Calculated properties

Within SCAN+rVV10, neutral Se$_{Te}$ (next to 1 Hf and 2 Zr) in monoclinic HfZrSe$_{3}$Te (space group Pm) (24-atom cell) is found to have a theoretical E$_{gap}$ (HOMO-LUMO) of 0.069 eV.
Within vdW-DF3-opt1, a neutral W vacancy (next to 6 Ta and 2 W) in Ta2W3 (space group R-3m) (35-atom cell, Ta-rich) (remark: doubtful: it includes the strain energy of another functional's geometry) is found to have a ΔE$_{f}$ of 3.4 eV.
orthorhombic CoCrP$_{2}$ (space group Pmc2$_{1}$) was studied in GGA-PBEsol, where its density of electronic states g(E) within roughly 0.4 eV on either side of the Fermi level equals 0.658 states/eV per atom, its spin polarization P close to the Fermi level equals -7.31 % and its max. atomic spin moment m$_{s}$ equals 0.744 μ_B.
Within r²SCAN, the orthorhombic Na$_{4}$TlI$_{5}$ (010) surface (space group Immm) (6.6 Å film) is found to have a surface energy per unit area of 0.1 J/m2.